First-principles data

PBE run on rhombohedral MgVH4 (space group R-3m, no. 166), NM calculation finished: average volume per atom = 7.2 Å3/atom
r²SCAN run on monoclinic K4V5O14 (space group C2, no. 5) finished: E_form = -2.54 eV per atom